First-principles data

1. the gas-phase oxygen transfer MoCl4 + N2O → MoOCl4 + N2: transition-state theory with Eckart tunneling on r²SCAN-D4//ωB97X-D3(BJ) (remark: the same calculation in ωB97M-V missed its lab check on rates; spin-contaminated; needs a change of spin, so may be far slower) log10 of the singlet-channel high-pressure limiting rate coefficient in cm³ molecule⁻¹ s⁻¹ at 100 °C -26.4, log10 of the singlet-channel high-pressure limiting rate coefficient in cm³ molecule⁻¹ s⁻¹ at 200 °C -23.8, log10 of the singlet-channel high-pressure limiting rate coefficient in cm³ molecule⁻¹ s⁻¹ at 300 °C -21.9, log10 of the singlet-channel high-pressure limiting rate coefficient in cm³ molecule⁻¹ s⁻¹ at 400 °C -20.6
2. the gas-phase protolysis MoH2Cp2 + N2H4 → MoH2(NH2NH)Cp + CpH: transition-state theory with Eckart tunneling on ωB97M-V//ωB97X-D3(BJ) (remark: this method missed its lab check on rates) log10 k_HPL at 100 °C (k in cm³/molecule/s) -37.0, log10 k_HPL at 200 °C (k in cm³/molecule/s) -32.3, log10 k_HPL at 300 °C (k in cm³/molecule/s) -29.1, log10 k_HPL at 400 °C (k in cm³/molecule/s) -26.9
3. the gas-phase protolysis SiBr4 + HCl → SiBr3Cl + HBr: transition-state theory with Eckart tunneling on CCSD(T)//ωB97X-D3(BJ) (remark: the same calculation in ωB97M-V missed its lab check on rates; its basis overbinds saddles with such heavy atoms, so the barrier is probably too low) log10 k_HPL at 100 °C (k in cm³/molecule/s) -37.3, log10 k_HPL at 200 °C (k in cm³/molecule/s) -32.1, log10 k_HPL at 300 °C (k in cm³/molecule/s) -28.6, log10 k_HPL at 400 °C (k in cm³/molecule/s) -26.2
4. the gas-phase oxidative addition Ru(CO)3 + N2H4 → Ru(NH2)2(CO)3: transition-state theory with Eckart tunneling on r²SCAN-D4//ωB97X-D3(BJ) (remark: the same calculation in ωB97M-V missed its lab check on rates; spin-contaminated; a lower saddle may exist; may be far slower at low pressure) log10 k_HPL at 100 °C (k in cm³/molecule/s) -9.4, log10 k_HPL at 200 °C (k in cm³/molecule/s) -9.8, log10 k_HPL at 300 °C (k in cm³/molecule/s) -10.5, log10 k_HPL at 400 °C (k in cm³/molecule/s) -11.1
5. gas-phase reaction HfI4 + SiH3OH → Hf(OSiH3)I3 + HI, second reactant: a molecular model of a lone silanol, in its smallest model; surface modeled: silica: transition-state theory with Eckart tunneling on r²SCAN-D4//ωB97X-D3(BJ) (remark: not checked against measurements) log10 k_HPL at 100 °C (k in cm³/molecule/s) -13.8, log10 k_HPL at 200 °C (k in cm³/molecule/s) -13.9, log10 k_HPL at 300 °C (k in cm³/molecule/s) -13.9, log10 k_HPL at 400 °C (k in cm³/molecule/s) -13.9
6. gas-phase reaction TiCl4 + C6H5OH → Ti(OC6H5)Cl3 + HCl, second reactant: a molecular model of a phenolic hydroxyl; surface modeled: an oxidised carbon mask, or a resist: transition-state theory with Eckart tunneling on PBE0-D3(BJ)//ωB97X-D3(BJ) (remark: not checked against measurements) log10 k_HPL at 100 °C (k in cm³/molecule/s) -18.4, log10 k_HPL at 200 °C (k in cm³/molecule/s) -17.7, log10 k_HPL at 300 °C (k in cm³/molecule/s) -17.1, log10 k_HPL at 400 °C (k in cm³/molecule/s) -16.8
7. the gas-phase silylation SiHCl3 + SiH4 → SiH3SiCl3 + H2: transition-state theory with Eckart tunneling on ωB97M-V//ωB97X-D3(BJ) (remark: not checked against measurements) log10 k_HPL at 100 °C (k in cm³/molecule/s) -54.0, log10 k_HPL at 200 °C (k in cm³/molecule/s) -45.6, log10 k_HPL at 300 °C (k in cm³/molecule/s) -39.9, log10 k_HPL at 400 °C (k in cm³/molecule/s) -35.9
8. gas-phase addition of SiH2Cl2 to MoO2Cl2 to form MoO(SiH2ClO)Cl3: transition-state theory with Eckart tunneling on ωB97M-V//ωB97X-D3(BJ) (remark: not checked against measurements; may be far slower at low pressure) log10 k_HPL at 100 °C (k in cm³/molecule/s) -26.5, log10 k_HPL at 200 °C (k in cm³/molecule/s) -24.1, log10 k_HPL at 300 °C (k in cm³/molecule/s) -22.5, log10 k_HPL at 400 °C (k in cm³/molecule/s) -21.4
9. gas-phase abstraction Ti(N(CH3)2)4 + H → Ti(CH3NCH2)(N(CH3)2)3 + H2: transition-state theory with Eckart tunneling on PW6B95-D3(BJ)//ωB97X-D3(BJ) (remark: not checked against measurements) log10 k_HPL at 100 °C (k in cm³/molecule/s) -10.6, log10 k_HPL at 200 °C (k in cm³/molecule/s) -10.5, log10 k_HPL at 300 °C (k in cm³/molecule/s) -10.4, log10 k_HPL at 400 °C (k in cm³/molecule/s) -10.4
10. gas-phase reaction Si(CH3)2(N(CH3)2)2 + C6H5OH → Si(CH3)2(OC6H5)(N(CH3)2) + HN(CH3)2, second reactant: a molecular model of a phenolic hydroxyl; surface modeled: an oxidised carbon mask, or a resist: transition-state theory with Eckart tunneling on PW6B95-D3(BJ)//ωB97X-D3(BJ) (remark: not checked against measurements; part of the path wasn't followed, so the barrier may be higher) log10 k_HPL at 100 °C (k in cm³/molecule/s) -23.6, log10 k_HPL at 200 °C (k in cm³/molecule/s) -22.2, log10 k_HPL at 300 °C (k in cm³/molecule/s) -21.2, log10 k_HPL at 400 °C (k in cm³/molecule/s) -20.5
11. gas-phase reaction Si(CH3)3(OCH3) + SiH(OSiH3)3 → SiH(CH3)3 + Si(OCH3)(OSiH3)3, second reactant: a molecular model of a hydride; surface modeled: silica: transition-state theory with Eckart tunneling on r²SCAN-D4//ωB97X-D3(BJ) (remark: not checked against measurements) log10 k_HPL at 100 °C (k in cm³/molecule/s) -31.1, log10 k_HPL at 200 °C (k in cm³/molecule/s) -28.1, log10 k_HPL at 300 °C (k in cm³/molecule/s) -26.1, log10 k_HPL at 400 °C (k in cm³/molecule/s) -24.6
12. gas-phase reaction Si(CH3)3(OCH3) + Si(NH2)(OSiH3)3 → Si(CH3)3(NH2) + Si(OCH3)(OSiH3)3, second reactant: a molecular model of an amino group on oxide; surface modeled: silicon oxynitride: transition-state theory with Eckart tunneling on PBE0-D3(BJ)//ωB97X-D3(BJ) (remark: not checked against measurements) log10 k_HPL at 100 °C (k in cm³/molecule/s) -30.2, log10 k_HPL at 200 °C (k in cm³/molecule/s) -27.8, log10 k_HPL at 300 °C (k in cm³/molecule/s) -26.2, log10 k_HPL at 400 °C (k in cm³/molecule/s) -25.0
13. silyl-transfer reaction HfI4 + SiH4 → Hf(SiH3)I3 + HI in the gas phase: transition-state theory with Eckart tunneling on r²SCAN-D4//ωB97X-D3(BJ) (remark: not checked against measurements) log10 k_HPL at 100 °C (k in cm³/molecule/s) -39.2, log10 k_HPL at 200 °C (k in cm³/molecule/s) -33.4, log10 k_HPL at 300 °C (k in cm³/molecule/s) -29.6, log10 k_HPL at 400 °C (k in cm³/molecule/s) -26.9
14. gas-phase reaction Al(CH3CH(CH3)O)(CH3)2 + Si(OH)(OSiH3)3 → Al(CH3CH(CH3)O)(CH3)(OH) + Si(CH3)(OSiH3)3, second reactant: a molecular model of a lone silanol; surface modeled: silica: transition-state theory with Eckart tunneling on ωB97M-V//ωB97X-D3(BJ) (remark: not checked against measurements) log10 k_HPL at 100 °C (k in cm³/molecule/s) -22.8, log10 k_HPL at 200 °C (k in cm³/molecule/s) -22.0, log10 k_HPL at 300 °C (k in cm³/molecule/s) -21.4, log10 k_HPL at 400 °C (k in cm³/molecule/s) -21.0
15. gas-phase reaction Si(CH3)3(NHSi(CH3)3) + Si(OH)2(OSiH3)2 → Si(CH3)3(OSi(OH)(OSiH3)2) + Si(CH3)3(NH2), second reactant: a molecular model of a geminal silanol; surface modeled: silica: transition-state theory with Eckart tunneling on PW6B95-D3(BJ)//ωB97X-D3(BJ) (remark: not checked against measurements) log10 k_HPL at 100 °C (k in cm³/molecule/s) -26.0, log10 k_HPL at 200 °C (k in cm³/molecule/s) -24.4, log10 k_HPL at 300 °C (k in cm³/molecule/s) -23.3, log10 k_HPL at 400 °C (k in cm³/molecule/s) -22.6
16. vapor-phase conversion of MoO2Br2 and BCl3 into MoO2BrCl and BBrCl2 by exchange of ligands: transition-state theory with Eckart tunneling on PBE0-D3(BJ)//ωB97X-D3(BJ) (remark: not checked against measurements) log10 k_HPL at 100 °C (k in cm³/molecule/s) -21.7, log10 k_HPL at 200 °C (k in cm³/molecule/s) -20.2, log10 k_HPL at 300 °C (k in cm³/molecule/s) -19.3, log10 k_HPL at 400 °C (k in cm³/molecule/s) -18.6
17. gas-phase abstraction reaction of SiH2I2 with SiH3 to give SiH2I and SiH3I: transition-state theory with Eckart tunneling on PBE0-D3(BJ)//ωB97X-D3(BJ) log10 k_HPL at 100 °C (k in cm³/molecule/s) -15.0, log10 k_HPL at 200 °C (k in cm³/molecule/s) -14.7, log10 k_HPL at 300 °C (k in cm³/molecule/s) -14.5, log10 k_HPL at 400 °C (k in cm³/molecule/s) -14.3
18. gas-phase reaction GeCl4 + CH3OH → GeCl3OCH3 + HCl: transition-state theory with Eckart tunneling on PW6B95-D3(BJ)//ωB97X-D3(BJ) (remark: the same calculation in ωB97M-V missed its lab check on rates) log10 k_HPL at 100 °C (k in cm³/molecule/s) -24.3, log10 k_HPL at 200 °C (k in cm³/molecule/s) -22.1, log10 k_HPL at 300 °C (k in cm³/molecule/s) -20.7, log10 k_HPL at 400 °C (k in cm³/molecule/s) -19.6
19. gas-phase reaction HF + SiH(OSiH3)3 → H2 + SiF(OSiH3)3, second reactant: a molecular model of a hydride; surface modeled: silica: transition-state theory with Eckart tunneling on r²SCAN-D4//ωB97X-D3(BJ) (remark: not checked against measurements) log10 k_HPL at 100 °C (k in cm³/molecule/s) -26.3, log10 k_HPL at 200 °C (k in cm³/molecule/s) -23.5, log10 k_HPL at 300 °C (k in cm³/molecule/s) -21.6, log10 k_HPL at 400 °C (k in cm³/molecule/s) -20.3
20. gas-phase ligand exchange Mo(N(CH3)2)4 + SiH2Cl2 → Mo(N(CH3)2)3Cl + SiH2ClN(CH3)2: transition-state theory with Eckart tunneling on ωB97M-V//ωB97X-D3(BJ) (remark: not checked against measurements) log10 k_HPL at 100 °C (k in cm³/molecule/s) -19.0, log10 k_HPL at 200 °C (k in cm³/molecule/s) -18.3, log10 k_HPL at 300 °C (k in cm³/molecule/s) -17.7, log10 k_HPL at 400 °C (k in cm³/molecule/s) -17.3
21. gas-phase addition of CH3OH to WOF4 to form W(CH3O)(OH)F4: transition-state theory with Eckart tunneling on PBE0-D3(BJ)//ωB97X-D3(BJ) (ωB97X-V for some structures) (remark: not checked against measurements; may be far slower at low pressure) log10 k_HPL at 100 °C (k in cm³/molecule/s) -19.6, log10 k_HPL at 200 °C (k in cm³/molecule/s) -18.6, log10 k_HPL at 300 °C (k in cm³/molecule/s) -17.8, log10 k_HPL at 400 °C (k in cm³/molecule/s) -17.3
22. gas-phase protolysis Cu(acac)2 + HCOOH → Cu(HCOO)(acac) + Hacac, Hacac: acetylacetone (enol), acac: acetylacetonate: transition-state theory with Eckart tunneling on r²SCAN-D4//ωB97X-D3(BJ) (remark: the same calculation in ωB97M-V missed its lab check on rates; overstated, as the saddle lies below the reactants) log10 k_HPL at 100 °C (k in cm³/molecule/s) -14.5, log10 k_HPL at 200 °C (k in cm³/molecule/s) -14.5, log10 k_HPL at 300 °C (k in cm³/molecule/s) -14.5, log10 k_HPL at 400 °C (k in cm³/molecule/s) -14.5
23. bimolecular gas-phase abstraction step H + SiH2Cl2 → SiH2Cl + HCl: transition-state theory with Eckart tunneling on CCSD(T)//ωB97X-D3(BJ) (remark: this method's rates of abstraction were about tenfold off measurements; part of the path wasn't followed, so the barrier may be higher) log10 k_HPL at 100 °C (k in cm³/molecule/s) -18.5, log10 k_HPL at 200 °C (k in cm³/molecule/s) -16.7, log10 k_HPL at 300 °C (k in cm³/molecule/s) -15.6, log10 k_HPL at 400 °C (k in cm³/molecule/s) -14.8
24. gas-phase reaction Rh(CH2CHCH2)(CO)2 + N2H4 → Rh(NH2NH)(CO)2 + CH3CHCH2: transition-state theory with Eckart tunneling on PW6B95-D3(BJ)//ωB97X-D3(BJ) (remark: the same calculation in ωB97M-V missed its lab check on rates) log10 k_HPL at 100 °C (k in cm³/molecule/s) -25.2, log10 k_HPL at 200 °C (k in cm³/molecule/s) -23.0, log10 k_HPL at 300 °C (k in cm³/molecule/s) -21.5, log10 k_HPL at 400 °C (k in cm³/molecule/s) -20.4